DFT results

r2SCAN+rVV10 run on Pnma TcP3(100) grown on Pca21 HfO2(100) finished: work of separation = 0.817 J/m², shortest distance across = 1.64 Å, interface dipole = 0.357 eV